Formula & Symmetry & System & Theory & Remark & Ionization potential [eV] \\
\hline
KNbN$_2$(101) surface & I$\bar{4}$2d & - & r²SCAN & - & 3.06 \\
YBi$_3$O$_6$(111) surface & Ia$\bar{3}$ & - & r²SCAN & - & 5.06 \\
Co$_4$Si$_3$O$_{12}$(102) surface & I$\bar{4}$2d & spin-paired calculation & r²SCAN & - & 6.20 \\
MgPdO3 & C2/m & (001) surface & r2SCAN+rVV10 & - & 4.66 \\
TlSc2PS2 & P-3m1 & (0001) surface & r²SCAN & - & 3.78 \\
Sr$_5$Ta$_4$O$_{15}$(0001) surface & P$\bar{3}$m1 & - & r2SCAN+rVV10 & - & 5.30 \\
Ag(C$_3$H$_4$N$_2$)$_2$(BF$_4$) & P$\bar{1}$ & (011) surface plane & r2SCAN+D4 & - & 5.37 \\
AgZn$_2$GaTe$_4$(102) surface & I$\bar{4}$2m & - & r²SCAN & - & 5.32 \\
zirconium(IV) molybdate(110) surface & C2/c & - & r²SCAN & - & 9.21 \\
ordered Hf$_{0.25}$Zr$_{0.5}$Ti$_{0.25}$O$_2$(211) surface & P$\bar{1}$ & - & r²SCAN & - & 7.31 \\
Bi$_2$Mo$_3$Te$_3$(20$\bar{1}$) surface & C2/m & - & r2SCAN+rVV10 & - & 4.44 \\
Zn$_4$Sb$_2$Te$_3$(210) surface & P222$_1$ & - & r2SCAN+rVV10 & - & 5.06 \\
Ho$_2$HfO$_2$N$_2$(010) surface & Pbam & - & r²SCAN & 4f levels left out & 3.47 \\
GaSi$_4$As(104) surface & P2$_1$2$_1$2$_1$ & - & r²SCAN & - & 4.91 \\
tungstia(10$\bar{1}$0) surface & P31m & - & r²SCAN & - & 8.59 \\
LaSiP3 & Pna21 & (110) surface & r²SCAN & - & 4.34 \\